ZnPt₂Lu (space group Fm-3m, No. 225) was studied in r2SCAN meta-GGA, where its formation energy from the elements equals -0.9 eV per atom. Within GGA-PBE, IrIn₇SiO₈ (space group F-43m, No. 216) is found to have a formation energy from the elements of -1.5 eV per atom. Within r2SCAN+rVV10, Hf₅Al₂S₁₂ (space group P-3m1, No. 164) is found to have a formation energy from the elements of -1.6 eV per atom. Within BEEF-vdW, MnSbO₃H (space group Cc, No. 9) is found to have a formation energy from the elements of -1.3 eV per atom.